Simulation summary

the aqueous cleavage of the Si-N bond of SiF3-N(CH3)2 (a cluster model of SiCN) by water, 3 further explicit waters, in pure water, associative path / ωB97M-V/SMD//B3LYP-D4 (remark: this method missed its lab check; in ωB97M-V/SMD it lies below a neighboring minimum, so is no barrier from that side) / Gibbs energy of the third transition state relative to the separated reactants (2 H transfers, 25 °C) 24.3 kJ/mol
an In vacancy near the interface of Al2O3 on In-terminated InP(001), 1.2 Å into the InP from interface 1, the upper cation-terminated (001) face of InP against Al2O3, at a site bonded to 2 O + 2 P / HISS (remark: one site in one model; the defect moves or rebonds away from this site; includes a wider rearrangement of the stack; not converged with the cell's size; the same calculation in HSE06 missed its lab check) / effective correlation energy U (charge 0) -0.20 eV
bare TiN(100) surface, surface Ti atom (bonded to 5 N, and to C of the adsorbate; 0.1 Å above the adsorbate-free surface's top heavy atom) beside the adsorbed product of the step AlMe3 → AlMe2* + Me*, coverage 0.86 per nm² / r2SCAN ΔSCF on r2SCAN+rVV10 geometries (remark: its lab check passed, but had no case like this; the program warned about the relaxation's electronic state; its calibration, in a metal, may not carry over; the product may have lower forms) / core-level Ti 2p3/2 binding energy (from the Fermi level, calibrated to one measured line) 455.12 eV
reaction Rh(Me-amd)(CO)2* → Rh(Me-amd)(CO)* + CO* on Rh(111) precovered with 11.4 Al per nm², 1.57 nm² cell, Me-amd: N,N'-dimethylacetamidinate / harmonic transition-state theory on optB88-vdW//rev-vdW-DF2 (remark: the same calculation in rev-vdW-DF2 missed its lab check on clean surfaces' barriers; the surface itself rearranges; the layer rearranges into a higher form than its reference, and a lower one may exist; an adsorbed state may be short-lived; it may split as it lands; the layer has a lower arrangement that the search missed; the barrier may be far too high, as the path may not begin at the reactant's lowest pose; the search may have missed a lower arrangement of the layer; only an estimate, as no saddle converged; may be too fast, as any rise to the separated fragments isn't counted) / log10 of the forward rate constant in s⁻¹ (200 °C) 7.0 / log10 of the forward rate constant in s⁻¹ (300 °C) 7.9 / log10 of the forward rate constant in s⁻¹ (400 °C) 8.6